Calculated properties

| Formula | Space group | Functional | Remark | ΔE$_{mix}$ vs. F-43m CaTiIrGa and F-43m CaHfIrGa [meV atom⁻¹] |
|---|---|---|---|---|
| Ga$_{3}$Ir$_{3}$TiHf$_{2}$Ca$_{3}$ | Imm2, #44 | TM | doubtful: it includes the strain energy of another functional's geometry | -2.150 |